DFT results

[HSE03] Mn7PdN2 (P4/mmm, no. 123): largest spin moment on one atom = 4.197 μB
[TASK] Bi2FeAlO6 (R-3) (remark: not the ground state): largest spin moment on one atom = 4.239 μB
[DFT (PBEsol)] MnSn4TeSe4 (I4/m, no. 87): largest spin moment on one atom = 4.190 μB, energy of mixing from MnSn4Te5 and MnSn4Se5 in the I4 structure = 10.02 meV/atom
[DFT (PBEsol)] Ca5MnP4 (Cm, no. 8), (010) surface, 8.1 Å film (remark: not the ground state): largest spin moment on one atom = 3.535 μB
[mBJ] TiVO4 (Pca2_1, no. 29): largest spin moment on one atom = 0.873 μB
[HISS] rutile VO2 (P4_2/mnm, no. 136): largest spin moment on one atom = 0.878 μB
[HSE12] YbVO3 (Pnma, no. 62): largest spin moment on one atom = 1.485 μB; vs lab value: ordered moment 1.2 μB (distorted perovskite, for V, 4.2 K, neutron diffraction)
[BEEF-vdW] MnTe2S6 (C2/m, no. 12), isolated sheet, 2 layers: largest spin moment on one atom = 2.832 μB
[DFT (r2SCAN)] PaCl4, (001)-oriented slab, about 8 Å thick, with F for the outermost Cl: largest spin moment on one atom = 0.816 μB
[DFT (LDA)] ordered MoS0.6Se1.4 (Cm, no. 8), neutral molybdenum vacancy (V_Mo) (site 5 of 5), 45-atom cell: largest spin moment on one atom = 0.000 μB
[PBEsol+SOC] Cs2NaUCl6 (Fm-3m) (remark: doubtful: the moment doesn't fit the electron count, so bands are partly filled on this k-mesh): largest spin moment on one atom = 2.472 μB, largest orbital moment on one atom, in size = 4.370 μB
[r²SCAN+D3(BJ)] Ta2WVS8 (P3m1, no. 156), antimony at the sulfur position (Sb_S) (site 6 of 8), 1 in 24: largest spin moment on one atom = 1.022 μB